Simulation summary

Quantum ESPRESSO (B86bPBE-XDM) gives a system of composition CH$_2$Br$_2$ an E$_{lattice}$ of 48.1 kJ/mol, a molar volume of 55.5 cm³/mol and a theoretical density of 3.13 g/cm3.